Calculated properties

Formula & System & Method & Remark & Impurity segregation energy at the most favourable site with respect to a substitutional lattice site in bulk IrAl (negative = exothermic) [eV] \\
\hline
substitutional P at the Ir site of the Σ5 (310)[001] symmetric tilt grain boundary in CsCl-type IrAl & 1 solute atom per 0.85 nm² & RPBE & not checked against measurements; the solute relaxes over 1 Å off that site & -1.91 \\